HSE06-D3(BJ)//r2SCAN+rVV10 predicts that the reaction Hf(NMe2)4 → Hf(NMe2)3* + NMe2* (Hf(NMe2)4 = tetrakis(dimethylamido)hafnium) at a full inhibitor layer of butanethiol (bound by BuSH → C4H9S* + H*; 0.8 per nm²) on clean a-HfO2 surface (supercell area of 1.19 nm²) (remark: not checked against measurements; one patch of a glass that a learned potential made) has a reaction energy to the adsorbed products, relative to the separated reactants of -2.49 eV.